First-principles data

W(110) (clean surface), SiH3(NSi2H6) adsorbed on a full inhibitor layer of butanethiol (bound by BuSH → C4H9S* + ½ H2; 6.1 per nm²), surface cell area 1.48 nm² | r2SCAN+rVV10 | net Bader charge of the adsorbed molecule: 0.01 e